Calculated properties

r2SCAN+rVV10 predicts that As4CdIn4Te (I-4, tetragonal) has a magnetic moment of 0.00 μB/atom.

r2SCAN+rVV10 gives PbHf2SnSe2S4 (P21/c) a magnetic moment of 0.00 μB/atom.

r2SCAN meta-GGA predicts that Ca2F5HOSr (P3m1, trigonal) has a magnetic moment of 0.00 μB/atom.

HSEsol predicts that BaBiCl5 (barium bismuth chloride) (C2/c, monoclinic) has a magnetic moment of 0.00 μB/atom.

r2SCAN meta-GGA gives TaSbO5 (P21/c) a magnetic moment of 0.00 μB/atom.

r2SCAN+rVV10 gives As3CuGa4Te2 (I-4m2, tetragonal) a magnetic moment of 0.00 μB/atom.

r2SCAN+rVV10 gives Hg2O4S4 (P-1, triclinic) a magnetic moment of 0.00 μB/atom.

r2SCAN+rVV10 gives Rb2InAlS4 (C2) a magnetic moment of 0.00 μB/atom.

r2SCAN meta-GGA gives Co2HfGe (cobalt hafnium germanide) (Pnma, orthorhombic) a magnetic moment of 0.00 μB/atom.

r2SCAN meta-GGA predicts that intermetallic Li2PdSn (F-43m, cubic) has a magnetic moment of 0.00 μB/atom.

r2SCAN meta-GGA gives BiIr2O6 (bismuth iridium oxide) (P-31m, trigonal) a magnetic moment of 0.00 μB/atom.

r2SCAN meta-GGA gives intermetallic Hf2Re (Cmcm, orthorhombic) a magnetic moment of 0.00 μB/atom.

r2SCAN+rVV10 predicts that AsGa3In2O10 (P-3, trigonal) has a magnetic moment of 0.00 μB/atom.

optB86b-vdW predicts that CuPdTe2 (R3m) has a magnetic moment of 0.00 μB/atom.

r2SCAN meta-GGA predicts that Bi10Cu12GdS36ScSr12 (Pm, monoclinic) (remark: the magnetic order is undecided) has a magnetic moment of 0.10 μB/atom.

DFT (PBEsol) predicts that La3SnN (lanthanum tin nitride) (R-3m, rhombohedral) has a magnetic moment of 0.00 μB/atom.

r2SCAN+rVV10 predicts that titanium disulfide (C2/m, monoclinic) has a magnetic moment of 0.00 μB/atom.

HSE06 hybrid DFT gives Ca3PbO (calcium lead oxide) (P63/mmc, hexagonal) a magnetic moment of 0.00 μB/atom.

r2SCAN meta-GGA predicts that Ga20NNb4O39P (P1, triclinic) has a magnetic moment of 0.00 μB/atom.

r2SCAN meta-GGA gives hafnium oxide (Pa-3, cubic) a magnetic moment of 0.00 μB/atom.

r2SCAN meta-GGA gives TaGeAs (Pnma) a magnetic moment of 0.00 μB/atom.

r2SCAN+rVV10 predicts that Cs2RbLi2Te2 (cesium rubidium lithium telluride) (P4/nmm, tetragonal) has a magnetic moment of 0.00 μB/atom.

r2SCAN meta-GGA gives lead metavanadate (Pbcn, orthorhombic) a magnetic moment of 0.00 μB/atom.

r2SCAN meta-GGA gives AgTi2O5 (Cmcm) a magnetic moment of 0.00 μB/atom.